DFT results

With DFT-LDA, we obtain for epsilon-FeSi ((001) in-plane biaxial strain of +1.6%) a total energy per atom referenced to zero strain of 7.115 meV/atom and a ⟨σ∥⟩ (tension positive) of 7.134 GPa. Calculations on HfSSe (R3m) with GW (G0W0 from PBE) yield a computed direct band gap of 1.698 eV.